Computed values

a bilayer of α-In2Se3-type In2S3 (fourfold side down) on α-In2Se3-type In2S3 (fourfold side up) in AcBbA CbBaC stacking, sites lettered from the bottom, anions in capitals
functional: optB86b-vdW
remark: not checked against measurements; a layer's own planes slip at some shifts, so it may keep its form only by symmetry; sensitive to the choice of valence shells
energy relative to AcBbA BaAcB stacking: -2.43 meV per unit cell
van der Waals gap (distance between facing atomic planes): 2.917 angstrom

bilayer of α-In2Se3 (fourfold side down) on α-In2Se3 (fourfold side up) with its upper layer shifted 1/6 of the cell's long diagonal from AcBbA AcCbA stacking, sites lettered from the bottom, anions in capitals, AcBbA BaAcB is at 1/3
functional: r²SCAN+rVV10
remark: not checked against measurements
energy relative to AcBbA BaAcB stacking: 45.89 meV per unit cell
van der Waals gap (distance between facing atomic planes): 3.329 angstrom